{"compound": "LiBa2AgP2", "space_group": "P-6m2", "system": "(11-20) surface, 4.4 Å film", "method": "WC", "calculated band gap [eV]": 0.68}
{"compound": "Sb2SSeTe", "space_group": "C2/m", "system": "sheet, 3 layers", "method": "HISS", "calculated band gap [eV]": 0.50}
{"compound": "Rb5AuO2Te", "space_group": "P4/mmm", "method": "RS-DDH", "calculated band gap [eV]": 3.30}
{"compound": "Ir4SnPb3", "space_group": "Imm2, orthorhombic", "method": "r²SCAN", "calculated band gap [eV]": 0.00}
{"compound": "Rh3CoAl4", "space_group": "P4/mmm, tetragonal", "method": "LDA (VWN)", "calculated band gap [eV]": 0.00}
{"compound": "Mg2Ag3In(11-20) surface", "space_group": "P-3m1, trigonal", "system": "d_slab = 4.7 Å", "method": "r²SCAN", "calculated band gap [eV]": 0.00}
{"compound": "CsAu2F7(001) surface", "space_group": "C2/c, monoclinic", "system": "d_slab = 6.3 Å", "method": "HSE", "calculated band gap [eV]": 4.33}
{"compound": "LiPoO2Br", "space_group": "P2_1/m, monoclinic", "method": "HISS", "calculated band gap [eV]": 4.80}
{"compound": "ZrRh8Sb2(001) surface", "space_group": "Immm, orthorhombic", "system": "d_slab = 6.1 Å", "method": "HSE", "calculated band gap [eV]": 0.00}
{"compound": "SnGe3", "space_group": "R-3, rhombohedral", "method": "HISS", "calculated band gap [eV]": 0.00}
{"compound": "BaAg2SiSe2Te2", "space_group": "Fmm2, orthorhombic", "method": "rMS-RPBEl", "calculated band gap [eV]": 0.54}
{"compound": "GaB3N3P(11-20) surface", "space_group": "P3m1, trigonal", "system": "d_slab = 4.3 Å", "method": "HSE", "calculated band gap [eV]": 1.34}